GGA-PBEsol run on Al3As2Sb in I-4m2, no. 119 finished: arithmetic mean of the Voigt and Reuss shear moduli = 35.01 GPa, Hill-averaged Young's modulus = 89.02 GPa, C11 = 118.7 GPa, C12 = 27.54 GPa, C13 = 48.98 GPa, C33 = 95.57 GPa
r²SCAN run on WGeSi in Fmm2, no. 42, (010) surface plane, 7.0 Å film finished: E_vac − EF = 4.4 eV
PBE+D3(BJ) run on ordered In0.5Ga0.5Se in P-3m1, no. 164, atomically thin sheet, 3 layers (remark: doubtful) finished: CBM depth below vacuum = 4.7 eV
GGA-PBEsol run on Na3AlGeSe in Ima2 finished: a-axis lattice constant = 6.122 Å, cell parameter along the b axis = 13.76 Å, c-axis length = 7.051 Å, ρ = 2.768 g/cc, ⟨dNN⟩ = 2.746 Å, smallest interatomic separation = 2.502 Å
GGA-PBE run on CoNiSi in F-43m, (110) surface, 3.8 Å film finished: average DOS within approximately ±0.2 eV of the Fermi level = 1.437 states/eV per atom, spin polarization ratio near the Fermi energy = -45.49 %, max. atomic spin moment ms = 1.171 μB
GGA-PBE run on HfZrO4 in Pc (remark: doubtful: it includes the strain energy of another functional's geometry) finished: mixing enthalpy with respect to Pca21 HfO2 and Pca21 ZrO2 = -0.140 meV atom⁻¹
GGA-PBEsol run on RhCoAl2 in P4/mmm finished: average DOS within approximately ±0.2 eV of the Fermi level = 0.395 states/eV per atom, average Fermi velocity = 3.353 10⁵ m/s, spin polarization ratio near the Fermi energy = 14.34 %, max. atomic spin moment ms = 0.165 μB
WC run on ZrNbN2 in Pmma, O substituting for N (next to 2 Nb and 4 Zr), 6.25% O finished: average DOS within approximately ±0.4 eV of the Fermi level = 0.383 states/eV per atom
HSE06@PBE run on GaAlPSb in R3m, (11-20) surface, 8.2 Å film finished: computed smallest valence-to-conduction band gap at the same k-point = 1.736 eV
PET-OMat-S (machine-learned potential) run on SnCSi6 in R3m, no. 160, (11-20) surface plane, 3.8 Å film finished: γ_surf = 0.8 J/m2
GGA-PBEsol run on D022 Pd3In finished: computed band gap Eg = 0.0 eV
MACE-MPA-0 (machine-learned potential) run on tantalum oxide Ta2O5 in C2/m, no. 12, neutral Ta-site vacancy, 28-atom cell, O-rich finished: ΔEf = 6.0 eV
GGA-PBEsol run on Ga3Al3As2Sb4 in P1, Cd substituting for Al (next to 2 As and 2 Sb), 1 in 6 finished: a-axis lattice constant = 4.247 Å, cell parameter along the b axis = 7.347 Å, c-axis length = 11.26 Å, average distance from the dopant site to its 4 nearest neighbors = 2.690 Å, change in cell volume per atom = 0.821 %
GGA-PBEsol run on ordered WGe0.5Si1.5 in Amm2, no. 38 finished: E_f = -0.3 eV per atom
PBE+D3 run on wurtzite AlP in P63mc, (10-10) surface, 6.7 Å film (remark: doubtful: it includes the strain energy of another functional's geometry) finished: γ_surf = 1.0 J/m2
rVV10 run on vanadium tin telluride VSnTe4 in P2/m, no. 10, neutral C interstitial, 24-atom cell, from the pure elements finished: ΔEf = 2.8 eV
GGA-PBEsol run on VTaC2 in P4/mmm, (110) surface, 6.5 Å film finished: E_vac − EF = 3.9 eV
LDA run on GaAlNP in P3m1, no. 156, Ge-for-Ga substitution, 1 in 9 (remark: doubtful: it includes the strain energy of another functional's geometry) finished: energy of substitution = 1.3 eV
PET-OMat-S+D3(BJ) (machine-learned potential) run on ordered W0.5Mo0.5S1.75Te0.25 in P3m1, no. 156, neutral Mo-site vacancy (site 1 of 2), 36-atom cell, from the pure elements finished: ΔEf = 6.3 eV
GGA-PBE run on ordered GaP0.5As0.5 in C2, no. 5, C-for-P substitution (site 3 of 3), 1 in 9 finished: a-axis lattice constant = 5.568 Å, cell parameter along the b axis = 16.75 Å, c-axis length = 5.559 Å, average distance from the dopant site to its 4 nearest neighbors = 2.054 Å, change in cell volume per atom = -2.755 %
PET-MAD-S 1.6 (machine-learned potential) run on TaGeSi in P3_212, no. 153, (0001) surface plane, 6.7 Å film finished: γ_surf = 2.0 J/m2
r²SCAN run on RhSb3 in Im-3, Pb substituting for Sb, 8.33% Pb finished: computed highest occupied to lowest unoccupied eigenvalue gap = 0.000 eV
PBE+D4 run on potassium selenide K2Se3 in Cmc2_1, no. 36 finished: computed band gap Eg = 0.7 eV
RPBE run on vanadium fluoride VF4, atomically thin sheet finished: max. atomic spin moment ms = 0.999 μB